Compound  Space group  Case  measured  Method  Remark  Result
BaMg2Au3  P4/mmm  -  -  r²SCAN  -  bulk modulus K 63 GPa
CdZn6Se7  R3m  -  -  HISS  -  calculated largest energy gap near the Fermi level 2.361 eV; calculated gap between the highest occupied and lowest unoccupied levels 2.361 eV
V5Se4  I4/m  (110) surface, 6.5-Å-thick slab  -  PBEsol  -  total magnetic moment per atom 0.21 μ_B/atom
Pt  Fm-3m  (311) surface, 3.5 Å film  Pt (fcc, Fm-3m): work function 5.32 eV  HSE06  -  vacuum work function 5.38 eV
RuNi2Cu2  R-3m  (11-20) surface, 6.4-Å-thick slab  -  PBEsol  -  total magnetic moment per atom 0.14 μ_B/atom
calcium diiodide (CaI2)  R-3m  neutral native calcium interstitial, 36-site supercell  -  r²SCAN+rVV10  -  total spin moment per cell 0.000 Bohr magnetons; largest local magnetic moment (spin contribution) 0.000 Bohr magnetons
MgCdHg2S4  P-4m2  -  -  HSE06  -  calculated E_g 1.62 eV
Zr4NbZn5  P4/mmm  -  -  optB88-vdW  -  mean density of states in a window of roughly ±0.2 eV centred on E_F 0.586 states/eV per atom
Ag2ZnSnS3Te  P1  Bi substituting for Te, 1 in 5  -  WC  doubtful: the moment doesn't fit the electron count, so bands are partly filled on this k-mesh  calculated gap between the highest occupied and lowest unoccupied levels 0.000 eV
MgCd2STe2  P3m1  (11-20) surface, 11.0 Å film  -  SG4  -  conduction band minimum below the vacuum level 3.90 eV
FrGaSSe  P-1  (100) surface, 11.1 Å film  -  PBEsol  -  γ_surf 0.37 J m-2
TiTaO4  P2/c  (001) surface, 5.0-Å-thick slab  -  HSE06  -  conduction band minimum below the vacuum level 3.69 eV
Pb3Sn3S4Se2  P3m1  neutral Se vacancy (next to 3 Pb and 3 Sn), 36-atom cell, from the pure elements  -  r²SCAN  -  E_f 1.84 eV
Ga4GeSb2Te  I-42m  (100) surface, 9.0-Å-thick slab  -  LDA  -  conduction band minimum below the vacuum level 4.30 eV
Co2Ni3  I4/mmm  (110) surface, 3.4-Å-thick slab  -  r²SCAN  doubtful: it includes the strain energy of another functional's geometry  γ_surf 2.49 J m-2
Zr8C5N3  R-3m  sulfur incorporated on the carbon sublattice (site 2 of 3), 1-in-10 replacement  -  LDA  doubtful: it includes the strain energy of another functional's geometry  substitution energy -0.60 eV